First-principles data

Compound  Space group  Case  Functional  Remark  Result  observed
LiSiNO  Pmmn  on the lattice of LiTiNO  GGA-PBEsol  doubtful: two programs disagree under PBEsol  wavenumber of the lowest-lying optical phonon at the Brillouin zone centre (negative if imaginary) -71.35 cm^-1  -
C3HfVW  P-3m1  -  PET-OMAD-S (machine-learned potential)  -  wavenumber of the lowest-lying optical phonon at the Brillouin zone centre (negative if imaginary) 62.80 cm^-1  -
potassium azide  R-3m  -  GGA-PBEsol  -  wavenumber of the lowest-lying optical phonon at the Brillouin zone centre (negative if imaginary) 127.8 cm^-1; relative permittivity εr (electronic contribution, averaged over directions) 2.239; n_avg (long-wavelength limit, mean over directions) 1.496; optical birefringence (extraordinary minus ordinary) 0.386  KN3 (I4/mcm): electronic permittivity 2.3, size of the birefringence 0.14 (at 589 nm, approximate value)
ordered Mg0.25Hg0.25Zn0.5Te  P3m1  -1% biaxial strain in the (0001) plane  HSE06  -  wavenumber of the lowest-lying optical phonon at the Brillouin zone centre (negative if imaginary) 25.54 cm^-1  -
cubic potassium tantalate  -  +2.4% shear strain between [001] and [110]  HSE06  -  wavenumber of the lowest-lying optical phonon at the Brillouin zone centre (negative if imaginary) -52.93 cm^-1  -
Cs3SeO4F  P-43m  on the lattice of Cs3TeO4F  PBEsol+D4  -  wavenumber of the lowest-lying optical phonon at the Brillouin zone centre (negative if imaginary) 30.98 cm^-1  -
ordered In0.25Al0.75As0.5Sb0.5  R3m  at 1.5 GPa  r²SCAN  -  wavenumber of the lowest-lying optical phonon at the Brillouin zone centre (negative if imaginary) 41.49 cm^-1  -
MgNbNi2  P4/mmm  -  HSE06  -  wavenumber of the lowest-lying optical phonon at the Brillouin zone centre (negative if imaginary) 146.9 cm^-1  -
Ca2Co3Au  R-3m  +2% biaxial strain in the (10-10) plane, other dimensions held  r²SCAN  -  wavenumber of the lowest-lying optical phonon at the Brillouin zone centre (negative if imaginary) 101.7 cm^-1  -
β1-trinickel silicide  -  +1% uniaxial strain along [110]  HSE06  -  wavenumber of the lowest-lying optical phonon at the Brillouin zone centre (negative if imaginary) 197.5 cm^-1  -
MgCd2BeSe4  Pm  -  GGA-PBEsol  -  wavenumber of the lowest-lying optical phonon at the Brillouin zone centre (negative if imaginary) 28.79 cm^-1  -
AgHgLiSe3SiTe  P1  -  GGA-PBEsol  -  wavenumber of the lowest-lying optical phonon at the Brillouin zone centre (negative if imaginary) 23.81 cm^-1  -
Cu2GeO4  Fddd  +2% biaxial strain in the (110) plane  CHGNet 0.3.0 (machine-learned potential)  -  wavenumber of the lowest-lying optical phonon at the Brillouin zone centre (negative if imaginary) 84.60 cm^-1  -
Cl2FrK  R-3m  -  r²SCAN  -  wavenumber of the lowest-lying optical phonon at the Brillouin zone centre (negative if imaginary) 60.94 cm^-1  -
AgLiY2  P4/mmm  -  GGA-PBEsol  -  wavenumber of the lowest-lying optical phonon at the Brillouin zone centre (negative if imaginary) 86.20 cm^-1  -
Bi2SSe2  R-3m  -  LDA  -  wavenumber of the lowest-lying optical phonon at the Brillouin zone centre (negative if imaginary) 45.23 cm^-1  -
Cl3FRb2V  Immm  +0.8% uniaxial strain along [001]  CHGNet 0.3.0 (machine-learned potential)  not the ground state  wavenumber of the lowest-lying optical phonon at the Brillouin zone centre (negative if imaginary) 20.84 cm^-1  -
Cu3Sn  P6_3/mmc  +3% biaxial strain in the (11-20) plane  PET-MAD-S 1.6 (machine-learned potential)  -  wavenumber of the lowest-lying optical phonon at the Brillouin zone centre (negative if imaginary) 75.15 cm^-1  -
Rb2TlInBr4  P2/m  on the lattice of K2TlInBr4  r²SCAN  -  wavenumber of the lowest-lying optical phonon at the Brillouin zone centre (negative if imaginary) 11.62 cm^-1; relative permittivity εr (electronic contribution, averaged over directions) 3.474; n_avg (long-wavelength limit, mean over directions) 1.864  -
ordered AlAs0.25Sb0.75  P3m1  +1.5% uniaxial strain along [0001]  GGA-PBEsol  -  wavenumber of the lowest-lying optical phonon at the Brillouin zone centre (negative if imaginary) 40.64 cm^-1; average lattice thermal conductivity at 300 K 23.15 W m-1 K-1; basal-plane (⊥ c) lattice thermal conductivity at T = 300 K 24.98 W m-1 K-1; κph ∥ c at 300 K 19.47 W m-1 K-1; mean κ_lat of the monoisotopic crystal at T = 300 K 23.49 W m-1 K-1  -
P2ScY2Zr  Immm  -  HSE06  -  wavenumber of the lowest-lying optical phonon at the Brillouin zone centre (negative if imaginary) 124.7 cm^-1  -
Br7RbSc2  Cmmm  -  r²SCAN  -  wavenumber of the lowest-lying optical phonon at the Brillouin zone centre (negative if imaginary) 33.88 cm^-1; relative permittivity εr (electronic contribution, averaged over directions) 4.067; n_avg (long-wavelength limit, mean over directions) 2.017  -
GaH6Y  R-3m  -  r²SCAN  -  wavenumber of the lowest-lying optical phonon at the Brillouin zone centre (negative if imaginary) -456.6 cm^-1  -
PtAg3  Pm-3m  +2% biaxial strain in the (111) plane  r²SCAN  -  wavenumber of the lowest-lying optical phonon at the Brillouin zone centre (negative if imaginary) 100.3 cm^-1  -